Computed values

According to MACE-MPA-0 (machine-learned potential), Sr2LuSbO6 (C2/m, no. 12) has a bulk modulus of 137 GPa.
According to PET-OMat-S (machine-learned potential), NbWIrCu (Pmm2, no. 25) has a bulk modulus of 234 GPa.
According to SevenNet-l3i5 (machine-learned potential), Ba3SeO6 (R-3, no. 148) has a bulk modulus of 91 GPa.
According to PET-MAD-S 1.6 (machine-learned potential), Sr2Sn2SeS3 (I4/mmm, no. 139) has a bulk modulus of 52 GPa.
According to HSE06, MgRuNi2C (P4/mmm, no. 123) has a bulk modulus of 208 GPa.
At the PET-MAD-S 1.6 (machine-learned potential) level, ZrNbIr10 (C2/m, no. 12) shows a bulk modulus of 257 GPa.
According to vdW-DF-C09, Mg5AgIn (P4/mmm, no. 123) has a bulk modulus of 46 GPa.
At the PET-MAD-S 1.6 (machine-learned potential) level, La4Zn4SiGe3 (C2) shows a bulk modulus of 61 GPa.